Calculated properties

Calculations on LaPt4B (lanthanum platinum boride) (space group P6/mmm, No. 191) with r2SCAN meta-GGA yield a shear modulus G of 70 GPa and a tensile modulus of 188 GPa.

With r2SCAN meta-GGA, we obtain for Fe5Ni7 intermetallic (space group C2/m, No. 12) a shear modulus G of 80 GPa and a tensile modulus of 211 GPa.

Calculations on NaTaSe2 (sodium tantalum selenide) (space group R3m, No. 160) with r²SCAN+rVV10 yield a shear modulus G of 49 GPa and a tensile modulus of 121 GPa.

Calculations on ordered Ga0.5Al1.5Te3 (space group P-1, No. 2) with r2SCAN meta-GGA yield a shear modulus G of 7 GPa and a tensile modulus of 18 GPa.

Calculations on Al2SF4 (space group P42/n, No. 86) with r2SCAN meta-GGA yield a shear modulus G of 55 GPa and a tensile modulus of 137 GPa.

With r²SCAN+rVV10, we obtain for Rb2ZnBe2Te4 (rubidium zinc beryllium telluride) (space group Ibam, No. 72) a shear modulus G of 14 GPa and a tensile modulus of 35 GPa.

With r2SCAN meta-GGA, we obtain for Au4Al3 intermetallic (space group I4/mmm, No. 139) a shear modulus G of 36 GPa and a tensile modulus of 98 GPa.

With r2SCAN meta-GGA, we obtain for Nb2CrB2 (space group P4/mbm) a shear modulus G of 201 GPa and a tensile modulus of 482 GPa.

With r2SCAN meta-GGA, we obtain for disilicon carbide (space group P42/ncm, No. 138) a shear modulus G of 105 GPa and a tensile modulus of 256 GPa.

With r2SCAN meta-GGA, we obtain for barringerite (diiron phosphide) a shear modulus G of 117 GPa and a tensile modulus of 299 GPa.

Calculations on KScOF2 (space group P4/mmm) with r2SCAN meta-GGA yield a shear modulus G of 61 GPa and a tensile modulus of 152 GPa.

With r2SCAN meta-GGA, we obtain for WC (space group Pm-3m) a shear modulus G of 137 GPa and a tensile modulus of 357 GPa. Experimentally, WC (P-6m2) has a shear modulus of 265 GPa and a Young's modulus of 703 GPa (298 K).